Calculated properties

(110)-oriented Mn₂CoSn surface [F4̄3m, #216], 8.4 Å thick film by DFT-HSE06 → density of states within about 0.2 eV of the Fermi level 0.299 states/eV per atom, spin polarisation near the Fermi level -14.25 %, largest spin moment on one atom 4.178 μB